Calculated properties

Within hybrid DFT (HSE06), substitutional scandium on the silicon site paired with substitutional chlorine on the carbon site in 4H-SiC (4H polytype, charge -1, spin 1/2, on the hexagonal site of C and the quasi-cubic site of Si, about C1 symmetry, nucleus: Cl with 2 Si at 2.14 to 2.38 Å and 1 Sc at 2.33 Å, part of the defect, 2.38 Å from the atom with the most spin) (remark: the isotropic part lacks core polarization; in a test radical the isotropic part was over 25% off the all-electron value) is found to have a ³⁵Cl principal hyperfine coupling constant of smallest magnitude of 42.4 MHz, an intermediate-magnitude principal value of the ³⁵Cl hyperfine tensor of 44.3 MHz and a largest-magnitude principal component of A(³⁵Cl) of 51.0 MHz.